Compound & Symmetry & Theory & Result \\
\hline
EuY$_4$S$_5$ & R$\bar{3}$m, rhombohedral & r²SCAN & Y–S nearest-neighbor distance 2.76 Å; Eu–S nearest-neighbor distance 2.88 Å \\
Fr2CuO2 & I4/mmm & r²SCAN+rVV10 & Cu–O nearest-neighbor distance 1.72 Å; Fr–O nearest-neighbor distance 3.10 Å \\
CsRb$_2$PuBr$_6$ & P2$_1$/c, monoclinic & r²SCAN+U & Pu–Br nearest-neighbor distance 2.87 Å; Rb–Br nearest-neighbor distance 3.43 Å; Cs–Br nearest-neighbor distance 3.50 Å \\
ScMgPt$_2$Al$_2$ & P$\bar{3}$m1, trigonal & r²SCAN & Pt–Al nearest-neighbor distance 2.53 Å; Mg–Al nearest-neighbor distance 2.86 Å; Sc–Pt nearest-neighbor distance 2.97 Å \\